Computed values

surface reaction cyclo[CCHCHCHCHCH](ads) → cyclo[CCCHCHCHCH](ads) + H(ads) on Mo(321) / harmonic transition-state theory on rev-vdW-DF2 (remark: this method missed its lab check on barriers) / decadic logarithm of the forward rate coefficient in s⁻¹ at 200 °C: 9.2 / decadic logarithm of the forward rate coefficient in s⁻¹ at 300 °C: 10.0 / decadic logarithm of the forward rate coefficient in s⁻¹ at 400 °C: 10.5 / base-10 logarithm of the per-site reverse rate constant in s⁻¹ at 300 °C and unit coverages: 3.5
adsorbate-free CoSi2(111) cut to expose an intact Si-Co-Si sandwich layer, C atom (bonded to 3 H and N) of intact adsorbed MeNH2, coverage 0.91 per nm² / r²SCAN ΔSCF on r²SCAN+rVV10 geometries (remark: its lab check passed, but had no case like this) / BE(C 1s) relative to the Fermi edge with single-line experimental calibration: 286.24 eV
polar orthorhombic (Pca21) Hf0.5Zr0.5O2 with Sb on 12.5% of the cation sites and compensating vacancies on 3.12% of the O sites, stress-free, one quasi-random Hf14Zr14Sb4O62 cell / DFT-PBEsol / tr(ε^S)/3 (static, relative): 28.4 / static k value along the long a-axis at fixed strain: 24.3 / static dielectric tensor component ε22 at constant strain: 29.5 / clamped static relative permittivity along the polar axis c: 31.4
Cu2Cd Laves phase (P6_3/mmc), r2SCAN structure / hybrid DFT (HSE06) / mean Fermi velocity vF: 11.6 ×10⁵ m/s
Si(100)-(2×1), with one H on each dimer atom, reaction Si2H6 → SiH2(SiH3)* + H* (opening one of the surface's Si-Si bonds), 1.18 nm² cell / rev-vdW-DF2//r²SCAN+rVV10 (remark: r2SCAN+rVV10 missed its lab check on barriers) / activation barrier from the adsorbed state: 2.16 eV / transition-state energy relative to the separated reactants: 1.80 eV
gas-phase reaction Cu(acac)(PF3) → Cu(acac) + PF3, acac: acetylacetonato / ωB97M-V//PBE0-D3(BJ) (remark: this method missed its lab check) / BDE_298: 127.6 kJ/mol / ΔG_rxn at 298 K and 1 bar: 84 kJ/mol / ΔG_rxn at 500 K and 1 bar: 51 kJ/mol / ΔG_rxn at 700 K and 1 bar: 20 kJ/mol
gaseous MgCl⁺, singlet, cation of: magnesium monochloride / ωB97X-D3(BJ) / Hirshfeld partial charge on magnesium: 1.21 e / Hirshfeld partial charge on chlorine: -0.21 e
Mo atom dissolved interstitially in amorphous Cu50Zr50, relaxed from the largest voids, mean over sites / RPBE on r²SCAN geometries (remark: the same calculation in r2SCAN missed its lab check; a learned potential made the glass; single hops understate the barrier to diffusion) / Em of the easiest single hop: 0.92 eV